* B2 TiRu: DFT (PBE) density of states within about 0.2 eV of the Fermi level 0.255 states/eV per atom, mean Fermi velocity 7.320 10⁵ m/s
* MoRu9 in P-6m2, -1.5% biaxial strain in the (0001) plane: DFT (r2SCAN) density of states within about 0.2 eV of the Fermi level 0.810 states/eV per atom, mean in-plane stress, positive in tension -11.03 GPa
* Al₂Cu in I4/mmm, tetragonal, at p = 9 GPa: DFT (r2SCAN) density of states within about 0.2 eV of the Fermi level 0.349 states/eV per atom
* Hf₂CN in R3̄m, rhombohedral: DFT (PBE) density of states within about 0.2 eV of the Fermi level 0.229 states/eV per atom, mean Fermi velocity 8.955 10⁵ m/s
* RuFeBr₆, free-standing 2D crystal, ε_biax = -0.8% in plane: DFT (PBEsol) (remark: doubtful) density of states within about 0.2 eV of the Fermi level 1.225 states/eV per atom, spin polarisation near the Fermi level 21.33 %, largest spin moment on one atom 3.559 μB, energy relative to the unstrained cell 0.725 meV/atom, mean in-plane stress, positive in tension -0.214 N/m
* MnVAsP in P3m1, trigonal, at p = 1.5 GPa: optB86b-vdW density of states within about 0.2 eV of the Fermi level 0.721 states/eV per atom, mean Fermi velocity 2.246 10⁵ m/s, spin polarisation near the Fermi level 0.49 %, largest spin moment on one atom 1.763 μB
* body-centered cubic metallic silver: DFT (r2SCAN) density of states within about 0.2 eV of the Fermi level 0.271 states/eV per atom, mean Fermi velocity 14.44 10⁵ m/s
* TiTaAl2 in P2/m: DFT (LDA) density of states within about 0.2 eV of the Fermi level 0.882 states/eV per atom, mean Fermi velocity 3.025 10⁵ m/s
* germanium(II) sulfide in P6₃mc, hexagonal: DFT (LDA) density of states within about 0.2 eV of the Fermi level 0.083 states/eV per atom
* ScV₃As₅ in P6̄2m, hexagonal, at p = 4 GPa: DFT (PBEsol) density of states within about 0.2 eV of the Fermi level 0.739 states/eV per atom, spin polarisation near the Fermi level 27.31 %, largest spin moment on one atom 0.727 μB
* NiZnN2Cl2 in Amm2: r²SCAN+rVV10 density of states within about 0.2 eV of the Fermi level 0.397 states/eV per atom
* AuBi₃ in P4/mmm, tetragonal: DFT (PBEsol) density of states within about 0.2 eV of the Fermi level 0.473 states/eV per atom, mean Fermi velocity 10.82 10⁵ m/s